{"compound": "BN", "space_group": "F-43m", "system": "Co on B's site, net spin 2 μB at charge 0 and 3 μB at charge -1", "method": "DD-r2SCAN", "transition level above valence band (0/-1) [eV]": 2.33, "transition level below conduction band (0/-1) [eV]": 4.34}
{"compound": "regular In-O bond near the interface of Al2O3 on In-terminated InP(001)", "system": "0.5 Å into the amorphous Al2O3 from interface 1, the upper cation-terminated (001) face of InP against Al2O3, total charge 0, reaction: In-O + H2 → In-H + H-O", "method": "HSE06", "remark": "one path at one site in one model; the bonds that change differ from those named; may include a change elsewhere in the stack; not checked against measurements", "forward barrier [eV]": 0.29}
{"compound": "amorphous phase of In-Ga-Zn-O with 10:1:1 cation stoichiometry", "system": "In atom (bonded to 6 O; to 5 O without the defect; 2.31 Å from the defect) at interstitial H (charge -1; as a hydroxyl; nearest metals In at 2.3 Å, Zn at 2.4 Å, In at 2.5 Å, In at 2.7 Å and In at 2.9 Å)", "method": "HSE06 on r2SCAN geometries", "remark": "such values missed their lab check, which had only other elements; a learned potential made the glass; it may ionize in a larger cell; metals trap two of the electrons, and in HSE06 such forms are almost never as stable as charge +1; includes a lasting rearrangement of the glass", "quadrupole coupling C_Q of ¹¹⁵In [MHz]": 390}
{"compound": "GaN(11-20) slab, otherwise clean", "system": "reaction H2O(g) + Cl* → OH* + HCl(g) (exchange with a surface group; the molecule's H atom bonds to the surface group's Cl atom, and the rest of the molecule stays on the surface) at a surface Ga atom, hydrogen attached to an adjacent nitrogen atom, in-plane cell area 1.14 nm²", "method": "rev-vdW-DF2//r2SCAN+rVV10", "remark": "not checked against measurements", "adsorption energy before reaction (negative if bound) [eV]": -1.56, "reaction energy (from the separated reactants to the separated products) [eV]": 0.53}